DFT results

Calculations on HgAsP (P3m1) with mBEEF (remark: doubtful: it includes the strain energy of another functional's geometry) yield a formation enthalpy of 0.10 eV atom⁻¹.
With PET-OMAD-S (machine-learned potential), we obtain for Nb5In2 (C2/m) a formation enthalpy of 0.01 eV atom⁻¹.
Calculations on Mg2Pd3Zn4 (C2/m) with optB88-vdW (remark: doubtful: it includes the strain energy of another functional's geometry) yield a formation enthalpy of -0.48 eV atom⁻¹.
Calculations on RbKMgH4 (I4mm) with DFT (LDA) (remark: doubtful: it includes the strain energy of another functional's geometry) yield a formation enthalpy of -0.45 eV atom⁻¹.